First-principles data

When Cu2SiTe4 (I-42m) is calculated with r2SCAN+D3(BJ)+SOC (remark: doubtful: it includes the strain energy of another functional's geometry), the formation energy from the elements is -0.04 eV per atom.

We ran DFT-r2SCAN on FeCoPd2Ni5 (Cm) and found that its avg. distance from Co to its 12 NNs is 2.542 Å and its avg. distance from Fe to its 12 NNs is 2.546 Å.

We ran DFT-PBEsol on the (0001) surface of Sr3As2 (P-3m1) (6.7 Å film) and found that its average nearest-neighbour interatomic distance is 3.120 Å, its slab thickness d between the centres of the outermost atoms is 4.038 Å and its shortest interatomic distance d_min is 3.067 Å.

We ran DFT (LDA) on the (001) surface of ZrIr (Cmcm) (8.6 Å film) (remark: doubtful: it includes the strain energy of another functional's geometry) and found that its γ_surf is 2.34 J/m².

When the neutral Rb_i defect in Rb2Te5 (C2/m) (cell size N_atoms = 28) is calculated with HLE17, the computed occupied-unoccupied gap is 0.000 eV.

We ran DFT-r2SCAN on the neutral V_N defect in YInAl2N4 (I-4) (40 atoms per supercell, pure elements as reference) and found that its E_f is 3.67 eV.

When Ba2Cu3BiO6 (P4/mmm) is calculated with DFT-r2SCAN, the formation energy from the elements is -1.55 eV per atom.

When a neutral Ga-on-Ag antisite in Mg6Ag2Ga (P-3m1) (36-atom cell, from the pure elements) is calculated with r2SCAN+SOC (remark: doubtful: it includes the strain energy of another functional's geometry), the E_f is 0.24 eV.

When Mg15PTe16 (R3m) is calculated with DFT-r2SCAN, the computed maximum bandgap in the neighbourhood of the Fermi energy is 0.941 eV and the computed occupied-unoccupied gap is 0.941 eV.

When the (100) surface of BaPt2Ga2 (P4/nmm) (6.7 Å film) is calculated with MACE-MPA-0 (machine-learned potential), the γ_surf is 0.69 J/m².

We ran MS-B86bl on the (100) surface of Sc2InN3 (P4/nmm) (8.0 Å film) (remark: doubtful: it includes the strain energy of another functional's geometry) and found that its γ_surf is 2.36 J/m².

We ran MACE-MPA-0+D3(BJ) (machine-learned potential) on Al2TaNbO8 (P2) and found that its B_0 is 196 GPa.

When a (11-20) slab of FeCo3Ni4 (R3m) (4.9 Å thick film) is calculated with DFT-r2SCAN, the workfunction is 4.38 eV.

When a (010) slab of Y4N2Te3 (C2/m) (4.0 Å thick film) is calculated with AM05, the computed band gap is 2.42 eV.

We ran DFT (LDA) on V3GaO8 (Cm) (remark: doubtful: the moment doesn't fit the electron count, so bands are partly filled on this k-mesh) and found that its largest local magnetic moment (spin contribution) is 0.783 μ_B.

We ran DFT-PBEsol on the neutral v_V defect (site 3 of 5) in V12Al3Ge (Pmmm) (32 atoms per supercell, pure elements as reference) and found that its E_f is 2.54 eV.

We ran DFT (LDA) on CsTlTe (P3m1) and found that its θ_D from the mean sound velocity is 101.0 K.

We ran DFT-PBEsol on a (001) slab of TlAt (Fm-3m) (3.5 Å thick film) and found that its γ_surf is 0.14 J/m².

When the Bi_Hf defect in BaB2HfO6 (R-3) (sublattice concentration 1/4) is calculated with DFT-PBEsol, the computed maximum bandgap in the neighbourhood of the Fermi energy is 3.909 eV and the computed occupied-unoccupied gap is 0.119 eV.

We ran PET-OMat-S (machine-learned potential) on RuZn2Si (P6_3/mmc) (remark: without LO-TO splitting) and found that its highest optical phonon frequency at Γ is 409 cm⁻¹.

When the (11-20) surface of TbAl2Si2 (P-3m1) (4.2 Å film) is calculated with DFT-PBEsol, the γ_surf is 1.19 J/m².

We ran SOGGA on CaAuInGa (C2/m) (remark: doubtful: it includes the strain energy of another functional's geometry) and found that its formation energy from the elements is -0.58 eV per atom.

We ran DFT-PBEsol on the Cu_Ag defect (site 1 of 3) in Pt3Ag5 (R-3m) (sublattice concentration 1/20) and found that its density of electronic states g(E) within roughly 0.4 eV on either side of the Fermi level is 0.437 states/eV per atom.

When MgPb2Sn2S5 (R3m) is calculated with DFT-HSE06, the formation energy from the elements is -0.64 eV per atom.